Simulation summary

FeZn15Sn16Sb16As16 in P1, element: Fe by r²SCAN+rVV10, calibrated => δIS(⁵⁷Fe) 0.32 mm/s